- TaNb<sub>2</sub>Mo<sub>5</sub> (I4/mmm), under biaxial strain of -1% in the (001) plane: r²SCAN+SOC DOS within ~0.2 eV of E<sub>F</sub> 0.511 states/eV per atom, energy difference ΔE with respect to the unstrained lattice 4.714 meV/atom, direction-averaged in-plane stress σ<sub>ip</sub> (positive for tension) -4.712 GPa
- HfMoSi<sub>2</sub>C<sub>4</sub> (P3m1): DFT (PBEsol) (remark: doubtful: the average over energy may be far from the value at the Fermi level itself, and can even change the other way) DOS within ~0.2 eV of E<sub>F</sub> 0.375 states/eV per atom
- AgCuAl (I4mm): HSEsol DOS within ~0.2 eV of E<sub>F</sub> 0.176 states/eV per atom, mean carrier speed at the Fermi energy 13.25 10⁵ m/s
- ZrPd3 (Pm-3m), on the lattice of TiPd3: optB86b-vdW DOS within ~0.2 eV of E<sub>F</sub> 0.303 states/eV per atom, mean carrier speed at the Fermi energy 3.085 10⁵ m/s
- Sr<sub>2</sub>PtAl (R3m), -2% [11-20] uniaxial strain: rev-vdW-DF2 DOS within ~0.2 eV of E<sub>F</sub> 0.804 states/eV per atom, mean carrier speed at the Fermi energy 4.121 10⁵ m/s
- NbAuPd (Cmme): r²SCAN+SOC DOS within ~0.2 eV of E<sub>F</sub> 0.611 states/eV per atom
- MgScPtCu (F-43m): HSE06 hybrid DFT DOS within ~0.2 eV of E<sub>F</sub> 0.485 states/eV per atom, mean carrier speed at the Fermi energy 7.144 10⁵ m/s
- Zr<sub>3</sub>C<sub>2</sub>N (I4/mmm): r²SCAN-L DOS within ~0.2 eV of E<sub>F</sub> 0.221 states/eV per atom
- RhGa<sub>2</sub>In (I-4m2): SCAN DOS within ~0.2 eV of E<sub>F</sub> 0.597 states/eV per atom, mean carrier speed at the Fermi energy 4.734 10⁵ m/s
- Ag<sub>2</sub>Zn (I4/mmm), under biaxial strain of +1.2% in the (100) plane: HSE06 hybrid DFT DOS within ~0.2 eV of E<sub>F</sub> 0.244 states/eV per atom, mean carrier speed at the Fermi energy 13.39 10⁵ m/s, energy difference ΔE with respect to the unstrained lattice 0.986 meV/atom, direction-averaged in-plane stress σ<sub>ip</sub> (positive for tension) 0.770 GPa
- Nb<sub>4</sub>W<sub>3</sub>Mo<sub>2</sub> (P-3m1): HSE06 hybrid DFT DOS within ~0.2 eV of E<sub>F</sub> 0.445 states/eV per atom
- Ba3InO (Pm-3m), +3% biaxial strain in the (001) plane, other dimensions held: HSE06 hybrid DFT DOS within ~0.2 eV of E<sub>F</sub> 0.902 states/eV per atom
- Fe<sub>2</sub>GaB<sub>2</sub> (Cmmm): rMS-RPBEl DOS within ~0.2 eV of E<sub>F</sub> 0.228 states/eV per atom, near-E<sub>F</sub> spin polarization 15.87 %, maximum spin magnetic moment on a single atom 1.514 μ_B
- CoAl (P2<sub>1</sub>3): DFT-LDA DOS within ~0.2 eV of E<sub>F</sub> 0.776 states/eV per atom
- HfV<sub>2</sub>C<sub>2</sub>N (P3m1): r²SCAN-L DOS within ~0.2 eV of E<sub>F</sub> 0.383 states/eV per atom
- Ti<sub>2</sub>MoZn<sub>3</sub> (P4/mmm): HSE06 hybrid DFT DOS within ~0.2 eV of E<sub>F</sub> 0.536 states/eV per atom
- NiB (Cmcm): revTPSS DOS within ~0.2 eV of E<sub>F</sub> 0.275 states/eV per atom, mean carrier speed at the Fermi energy 5.011 10⁵ m/s
- MgPd5Se (P4/mmm): M06-SX DOS within ~0.2 eV of E<sub>F</sub> 0.211 states/eV per atom
- W3V (Cmmm): r²SCAN+rVV10 DOS within ~0.2 eV of E<sub>F</sub> 0.459 states/eV per atom, mean carrier speed at the Fermi energy 6.152 10⁵ m/s
- hexagonal YSi<sub>2</sub>, [0001], [1-100] shear strain component = +3.6%: HSE06 hybrid DFT DOS within ~0.2 eV of E<sub>F</sub> 0.573 states/eV per atom, mean carrier speed at the Fermi energy 6.792 10⁵ m/s, energy difference ΔE with respect to the unstrained lattice 3.121 meV/atom, shearing stress (τ) 1.612 GPa
- Ba3MgAg2 (P4/mmm): DFT-LDA DOS within ~0.2 eV of E<sub>F</sub> 1.029 states/eV per atom
- Y2Fe2CSi2 (C2/m), at 3 GPa: r2SCAN meta-GGA DOS within ~0.2 eV of E<sub>F</sub> 0.427 states/eV per atom
- Ti<sub>3</sub>SeS (Cmcm): DFT (PBEsol) (remark: doubtful) DOS within ~0.2 eV of E<sub>F</sub> 0.462 states/eV per atom
- Cs3AgTe (P63/m), -0.5% uniaxial strain along [0001]: r2SCAN meta-GGA (remark: doubtful) DOS within ~0.2 eV of E<sub>F</sub> 0.337 states/eV per atom